We ran HSE06 hybrid DFT on a pair made of Hf at the Zr position and N at the O position in monoclinic zirconium(IV) oxide (charge 0, spin 1/2, on the O site with 3 Zr at a mean 2.09 Å, about C1 symmetry, nucleus: O with 3 Zr at 2.05 to 2.15 Å, 2.83 Å from the atom with the most spin) (remark: this charge is never the stable one; the sign means little, as η is near 1) and found that its oxygen-17 quadrupole coupling constant (QCC) is -0.50 MHz and its asymmetry parameter of the electric-field-gradient (EFG) tensor is 0.95.
When a pair made of Ti at the Hf position and Zr at the Hf position in polar orthorhombic hafnium(IV) oxide (Pca21, #29) (charge -2, spin 1, about C1 symmetry, nucleus: O with 1 Zr at 2.03 Å, 1 Hf at 2.04 Å and 1 Ti at 2.15 Å, 2.15 Å from the atom with the most spin) is calculated with HSE06 hybrid DFT (remark: the electron may be partly the host's own; the sign means little, as η is near 1), the oxygen-17 quadrupole coupling constant (QCC) is 1.11 MHz and the asymmetry parameter of the electric-field-gradient (EFG) tensor is 0.90.
When a pair made of N at the O position and N at the O position in ordered Hf0.5Zr0.5O2 (Pc, #7) (polar orthorhombic phase, Hf and Zr in alternate (001) planes, charge -1, spin 1/2, on the O site with 2 Hf and 1 Zr at a mean 2.11 Å and the O site with 2 Hf and 2 Zr at a mean 2.19 Å, about C1 symmetry, nucleus: O with 2 Zr at 2.02 to 2.22 Å and 1 Hf at 2.11 Å, 2.86 Å from the atom with the most spin) is calculated with PBEsol on HSE06 geometries (remark: this charge is never the stable one; the sign means little, as η is near 1), the oxygen-17 quadrupole coupling constant (QCC) is 1.45 MHz.
We ran r²SCAN on HSE06 geometries on W on Ti's site in rutile TiO2 (P42/mnm) (charge 0, spin 1, about Cs symmetry, nucleus: O with 1 W at 1.94 Å and 2 Ti at 1.96 to 2.06 Å, 2.06 Å from the atom with the most spin) and found that its oxygen-17 quadrupole coupling constant (QCC) is 1.16 MHz and its net unpaired spin inside the atomic Voronoi polyhedron is 0.011 electrons.